r2SCAN meta-GGA gives MnFe5Si4 [#12] a shear modulus of elasticity of 163 GPa and a Young's modulus of 402 GPa.

r²SCAN+rVV10 predicts that Sc2Te3 [#12] has a shear modulus of elasticity of 26 GPa and a Young's modulus of 66 GPa.